Al at the Σ9 (114)[1-10] symmetric tilt grain boundary in bcc W, substituting for W 2.0 Å from the boundary plane, one solute atom per 0.85 nm² / r2SCAN (remark: this method missed its lab check) / segregation energy relative to a substitutional site in bulk W (negative = favorable segregation) -0.14 eV
gallium zinc oxide (amorphous, 1 Ga per 2 Zn), metal atom (of those within 4 Å) whose 1s level changes most at interstitial H (charge +1) / LAK ΔSCF on r2SCAN geometries (remark: not checked against measurements; a learned potential made the glass; without the cell's charged background, about 0.2 eV higher per unit of positive charge; most sites include a lasting rearrangement of the glass) / Ga 2p core-level shift (CLS) averaged over 10 Ga sites and referenced to the mean Ga binding energy in the defect-free film 0.20 eV / min. ΔBE(Ga 2p) (10 Ga sites, vs. mean Ga BE of the defect-free film) -0.11 eV / Ga 2p core-level shift (CLS) from the mean Ga 2p BE of the defect-free film, maximum across the 10 sites that are Ga 0.49 eV
hydroxylated bixbyite In2O3(111) with 3.4 bridging OH/nm², reaction O-Sn(tBu)(NMe2)2* + H2O → O-Sn(tBu)(NMe2)(OH)* + HNMe2 (co-reactant's ligand exchange; following O-H* + Sn(tBu)(NMe2)3 → O-Sn(tBu)(NMe2)2* + HNMe2; the grafted Sn is bonded to one O of the surface), periodic surface cell, 1.78 nm² / rev-vdW-DF2//r2SCAN+rVV10 (remark: r2SCAN+rVV10 missed its lab check on barriers; a higher saddle may lie on the way) / surface reaction barrier from the adsorbed reactant, E_act 0.96 eV / energy of the transition state above the separated reactants 0.22 eV / ΔE‡_rev (adsorbed products) 0.49 eV
α-cristobalite SiO2(101) with 4.9 single silanols per nm², etch step (*O)3SiF + H2O(g) → (*O)2SiF(OH) + *OH (H2O breaking the Si-O back bond; biaxially strained by -4%), 1.50 nm² cell / r2SCAN+rVV10 (remark: not checked against measurements) / binding energy of the reactant to the surface (negative if bound) -0.71 eV / E(product) − E(separated reactants) -0.37 eV
a Ge dangling bond (backed by three O) near the interface of nitrided GeO2 on Ge(001), 5.1 Å into the amorphous GeO2 from interface 1, total charge 0, reaction: Ge• + HF → Ge-F + H / HSE06 (remark: one path at one site in one model; the released atom ends up bonded, not free; an end point may not be fully relaxed; the path dips below its end; not checked against measurements) / energy change of the reaction (products minus reactants) 0.00 eV
amorphous In-Ga-Zn oxide (In:Ga:Zn = 1:4:1), O atom (bonded to 3 Ga; 3.75 Å from the defect) at an O vacancy holding one H (charge +1; as H on metal; the missing O was bonded to 2 Ga; nearest metals Ga at 1.8 Å, Ga at 2.4 Å, Zn at 2.7 Å, Ga at 2.9 Å and Zn at 3.0 Å) / r2SCAN (remark: such values missed their lab check; a learned potential made the glass) / C_Q (e²qQ/h) of ¹⁷O 5.07 MHz / asymmetry parameter η of the electric field gradient tensor 0.79
the reaction CCHCHO* → CCHCO* + H* on Pt(111) / RPBE//rev-vdW-DF2 / transition-state energy relative to the adsorbed reactant 0.51 eV
bare Co(0001) surface, surface Co atom (bonded to 9 Co, and to O of the adsorbate; 0.2 Å above the adsorbate-free surface's top heavy atom) beside intact adsorbed BuOH, 1.19 nm⁻² coverage / r2SCAN ΔSCF on r2SCAN+rVV10 geometries (remark: its lab check passed, but had no case like this; about the mean of a spin-split line) / Co 2p3/2 CLS relative to the substrate component -0.11 eV / initial-state component of the Co 2p3/2 binding energy shift with respect to the substrate line -0.17 eV / Co 2p3/2 core-level shift from the substrate line (final-state part only) 0.06 eV
Si2N2O in Cmc21, Co on Si's site, charge 0, spin 5/2, about C1 symmetry, nucleus: N with 2 Si at 1.71 to 1.72 Å and 1 Co at 1.84 Å, 1.84 Å from the atom with the most spin / HSE06 / ¹⁴N isotropic hyperfine coupling constant 10.0 MHz / dipolar hyperfine coupling T of ¹⁴N (A∥ = A_iso + 2T) -2.12 MHz / Voronoi spin population of the atom 0.424 electrons / atomic s spin population ρ_s (PAW sphere) 0.021 electrons / PAW-sphere p spin population of the atom 0.282 electrons
amorphous GeSe2 network, reaction Ge-Se + HCl → Ge-Cl + H-Se of one molecule with one Ge-Se bond, attack at the Ge of one GeSe4 unit, 2.36 Å bond taken as typical, leaving Se shared by 2 Ge with a bridging angle of 102° / r2SCAN on r2SCAN+rVV10 geometries (remark: barely checked against measurements; a learned potential made the glass; probably about 0.2 eV too low, to judge by coupled cluster on molecules) / energy of the activated complex relative to the free gas and the bare glass 1.38 eV / E_a (from the molecule's lowest state next to the bond) 0.67 eV
B substituting for Si at the coincidence interface of tetragonal MoSi2(110) with N-terminated TiN(111), one solute atom per 0.71 nm², matched at 4:9 surface cells, rotated by 0.1°, TiN strained by 0.9% and 0.6% / PBEsol (remark: not checked against measurements; an idealized interface, with no sites tried inside the TiN; the solute relaxes over 1 Å off that site) / segregation energy at the most stable site, relative to a substitutional site in bulk MoSi2 (negative = favorable segregation) -0.65 eV
amorphous InGaZnO4 of low density (4.75 g/cm³), O atom (neighbours Zn at 1.98 Å (which has 4 O), Zn at 2.06 Å (5 O), In at 2.10 Å (5 O), In at 2.16 Å (5 O)), defect-free, quenched sample 6, 1 eV broadening, energy scale calibrated to ZnO's measured peak / LAK with a full core hole on r2SCAN geometries (remark: not checked against measurements; a learned potential made the glass) / σ_peak (O K-edge absorption, 1st of 3 peaks) 0.95 Mb / cross section at the 2nd of 3 maxima in the O K-edge NEXAFS 0.68 Mb / photoabsorption cross-section σ at the 3rd of 3 O K-edge peaks 0.58 Mb
(010)-oriented monoclinic ZrO2 between two (001)-oriented TiN electrodes with O added at an areal density of 5.5 nm⁻², N atom (bonded to 6 Ti at 2.04 to 2.26 Å; 2.0 Å from the defect's centre; 4.3 Å into the electrode from the electrode's other outer plane) at interstitial H (3.3 Å into the electrode from the electrode's outer plane) in a stack / PBEsol ΔSCF on r2SCAN geometries (remark: atoms' shifts narrowly missed their lab check; one small model of the interface; a lower structure may be missing) / N 1s BE (vs. E_F, calibrated to one measured line) 397.29 eV / N 1s core-level shift (CLS) referenced to the mean binding energy within the electrode in the absence of the defect -0.11 eV / N 1s initial-state shift with respect to the average binding energy in the electrode interior of the defect-free stack -0.03 eV / ΔE_B(N 1s), final-state component, with zero at the mean line inside the electrode of the defect-free stack -0.08 eV
Ba-doped polar orthorhombic Hf0.5Zr0.5O2 (Pca2₁) with Ba on 3.12% of cation sites and charge-compensating vacancies on 1.56% of O sites, (111) layer under equibiaxial strain of 0%, one Zr16Hf15BaO63 special quasi-random cell, domain-wall-free switching through Pbcm with oxygen displaced across the cation layers / PBEsol (remark: not checked against measurements) / energy barrier for polarization reversal 144.9 meV per formula unit / energy of the polarization-reversed state with respect to the starting state, for a fixed dopant arrangement 0.6 meV per formula unit / P_s = ΔP/2 along the c axis 64.1 μC cm⁻²
anatase TiO2 with 1 Gd for Ti and 1 Ta for Ti in 16 formula units, lowest arrangement found, stress-free, space group P1 / r2SCAN+rVV10 (remark: not checked against measurements) / avg. bond distance for Ti 1.945 Å / shortest Ti bond length 1.780 Å / CN_eff(Ti) 5.8 / largest titanium shift from the ideal position 0.20 Å / avg. bond distance for Gd 2.189 Å / shortest Gd bond length 2.143 Å
α-PbO2-type TiO2 with 1 Be for Ti and 2 Sb for Ti in 16 formula units, lowest arrangement found, stress-free, space group P1 / r2SCAN+rVV10 (remark: not checked against measurements; the α-PbO2-type cell is partly reconstructed; the α-PbO2-type cell's phonons weren't tested) / avg. bond distance for Ti 1.934 Å / CN_eff(Ti) 5.4 / avg. bond distance for Be 1.654 Å / CN_eff(Be) 3.8 / avg. bond distance for Sb 1.982 Å / CN_eff(Sb) 6
the reaction Rh(acac)(cod)* + O* → Rh(cod)* + CH3C(O)2CHC(CH3)O* on Rh(211) precovered with 7.9 O per nm², 1.78 nm² cell, acac: acetylacetonate, cod: 1,5-cyclooctadiene / r2SCAN+rVV10//rev-vdW-DF2 (remark: the same calculation in rev-vdW-DF2 missed its lab check on clean surfaces' barriers; the layer rearranges into a higher form than its reference, and a lower one may exist; the clean surface's value is doubtful; the clean surface was searched harder than the layer; only an estimate, as no saddle converged; the slab's lower magnetic state isn't used; it binds differently on the clean surface; the clean surface's cell may differ in width) / TS energy shift, covered minus clean surface, gas-referenced 2.42 eV
Pt2Al3 in P-3m1, #164, freestanding 1.48-nm-thick (01-12)-oriented thin film, 21-monolayer film, J ∥ [2-1-10], 300 K / RPBE on rescaled r2SCAN geometries (remark: not checked against measurements) / Sharvin conductance per unit width 9.69 G₀/nm / ballistic conductance per unit area 0.501 ×10¹⁵ S/m² / Sharvin conductance per unit area relative to the bulk value 1.06 / electrical conductivity normalized to the bulk value for the same constant relaxation time 0.741
indium zinc oxide (amorphous, 1 In per 5 Zn), O atom (bonded to 4 Zn at 1.96 to 2.08 Å) (the lower in coupling of 2 such), defect-free, melt-quenched sample 5 / LAK on r2SCAN geometries (remark: such values missed their lab check; a learned potential made the glass) / C_Q (e²qQ/h) of ¹⁷O -3.39 MHz
bare Mo(110) surface, N atom (bonded to C and Mo, and to Mo of the surface; one of 2 alike) of intact adsorbed Mo(NtBu)2(NMe2)2, 0.65 nm⁻² coverage / r2SCAN ΔSCF on r2SCAN+rVV10 geometries (remark: not checked against measurements; at best metastable, as a reacted form is lower) / core-level N 1s binding-energy shift (relative to N bonded to C and Mo in gaseous Mo(NtBu)2(NMe2)2, after adding the adsorbate-free surface's work function) -0.67 eV / initial-state part of the N 1s shift (relative to N bonded to C and Mo in gaseous Mo(NtBu)2(NMe2)2, after adding the adsorbate-free surface's work function) 1.66 eV / final-state (screening) part of the N 1s shift (relative to N bonded to C and Mo in gaseous Mo(NtBu)2(NMe2)2, after adding the adsorbate-free surface's work function) -2.33 eV
monoclinic HfO2(-111) with hydroxyl coverages of 2.3 OH/nm² (terminal) and 2.3 OH/nm² (bridging), reaction O-H* + O-Zr(NMe2)3* → (O)2Zr(NMe2)2* + HNMe2 (later ligand exchange; following O-H* + Zr(NMe2)4 → O-Zr(NMe2)3* + HNMe2; the grafted Zr is bonded to two O of the surface), periodic surface cell, 1.31 nm² / RPBE//r2SCAN+rVV10 (remark: not checked against measurements; other bonds change too) / overall reaction energy, products separated 0.62 eV / ΔE_rxn (adsorbed products, before desorption) 0.17 eV / desorption energy of the gaseous product 0.45 eV
NiAl film grown by thermal ALD from sequential Ni(CH2CHCH2)2 and Al(CH3)3 exposures, in that order, on Al-terminated NiAl(100), doses: 10 Pa for 2 s then 100 Pa for 10 s, with 5 s purges / a mean-field microkinetic model on r2SCAN+rVV10//rev-vdW-DF2 (worse than guessing on published processes) (remark: this model missed its lab check; growth from the precursor alone may be false; the model has no sink for the precursor's carbon, so any that stays limits growth; no growth of NiAl, with solid C favoured; that may be false, as this functional puts deposition too far uphill) / net growth per cycle (GPC) of Al at 100 °C 0.00 atoms/nm² / net growth per cycle (GPC) of Ni at 100 °C 0.00 atoms/nm²
a shorted capacitor of tetragonal (P4mm) BaTiO3 (001) between Ru(0001) electrodes, 11 cation planes thick, ending in TiO2, hcp Ru strained to fit the film, abrupt single-domain model / PBEsol on r2SCAN+rVV10 geometries (remark: not checked against measurements; carriers spilled into the film in r2SCAN+rVV10, so barriers and fields reflect a pinned band edge, not the interface) / out-of-plane E-field in the film (negative if depolarizing) -1.3 MV/cm
reaction H2* → 2 H* on Al-terminated Al3Ti(110) precovered with 8.6 CH3 per nm², cell cross-section 1.4 nm^2 / rev-vdW-DF2 (remark: the layer has a lower arrangement that the search missed; the layer rearranges into a lower form than its reference; the layer is metastable; the saddle is mainly another motion than the bond's breaking; DFT didn't follow the whole path) / H–H distance at the transition state (breaking bond) 0.77 Å / magnitude of the TS imaginary frequency with the slab atoms held fixed 297 cm⁻¹ / change in forward activation energy on including zero-point energy 0.05 eV
interstitial O in amorphous In-Ga-O with an In/Ga atomic ratio of 3/1, at a site where it rests at charge 0 as a peroxide ion, with O bonded to In at 2.16 Å, In at 2.25 Å, In at 2.45 Å, and O bonded to Ga at 2.01 Å, In at 2.10 Å / r2SCAN (remark: a learned potential made the glass; not checked against measurements, and a related check on crystals missed; one site in one model) / (0/2−) defect level above the top of the valence band 0.74 eV
dissociation of [Fe(CH3N5)2(OH)2(H2O)2]⁺ into [Fe(CH2N5)(CH3N5)(OH)2(H2O)2] and H⁺ in aqueous solution, ligand, in any protonation state: 5-aminotetrazolate / PBE0-D3(BJ)/SMD//B3LYP-D4 with no outer waters and a literature proton hydration energy (remark: the same calculation in ωB97M-V/SMD missed its lab check; the method's mean absolute error on like measurements is 4.1 log units) / negative base-10 logarithm of the acid dissociation constant at 25 °C 6.2
amorphous oxide with a metal composition of In:Ga:Zn = 1:1:2, Zn atom (bonded to 3 O and 1 H; to 4 O without the defect; 1.71 Å from the defect) at an O vacancy holding one H (charge -1; as H on metal; the missing O was bonded to 1 In and 3 Zn; nearest metals Zn at 1.7 Å, In at 1.8 Å, Zn at 2.2 Å, Zn at 2.5 Å and Zn at 3.5 Å) / r2SCAN (remark: such values missed their lab check; a learned potential made the glass; it may ionize in a larger cell; metals trap two of the electrons, and in HSE06 such forms are almost never as stable as charge +1) / ⁶⁷Zn quadrupole coupling constant (C_Q) 29.6 MHz / asymmetry parameter η of the electric field gradient tensor 0.61
diamond (C), substitutional Mn dopant, charge +1, spin 1, about C3v symmetry, nucleus: Mn with 12 C at 1.77 to 2.56 Å, part of the defect and with the most spin / DD-PBE0 on HSE06 geometries / Voronoi spin population of the atom 2.147 electrons
pristine Cu(111), one impact of a neutral 50 eV Ar atom, normal incidence, impact parameters 1.39 Å and 1.43 Å to two topmost Cu atoms, T = 0 K, at maximum force on the projectile / r2SCAN (remark: not checked against measurements; one trajectory, not a mean) / potential energy V (zero for the slab at rest with the projectile far away) 21.78 eV
single-layer SnS2 stacked on polar single-layer Al2Se3 with the α-In2Se3 structure, SnS2 (1×1) on the four-coordinate face of the polar monolayer (1×1), the latter strained to match and polarized toward the interface / rev-vdW-DF2 (remark: not checked against measurements; rough, as the gap is nearly or fully closed) / vacuum-aligned VBM (upper-side vacuum) -5.468 eV / E_C − E_vac,top -5.476 eV
alpha-Al2O3, Sn_Al defect, total spin moment of 0 μB in the +1 charge state and 1 μB in the 0 charge state / HSE06 (remark: one charge is never the lowest (negative U); such energies were too low in their lab check) / vertical emission energy for recombination of a conduction band electron with the defect in charge state +1 0.39 eV / E_abs for electron photoemission to the conduction band from q = 0 (vertical) 3.96 eV / vertical PL energy, valence band hole captured by the defect at q = 0 4.15 eV / E_abs for hole photoemission to the valence band from q = +1 (vertical) 7.72 eV
gaseous AlH(NHtBu), name: (tert-butylamido)hydridoaluminium / binary-encounter-Bethe (BEB) theory on Hartree-Fock orbitals with an ωB97M-V threshold (remark: this method missed its lab check) / maximum total electron-impact ionization cross section 16.4 Å²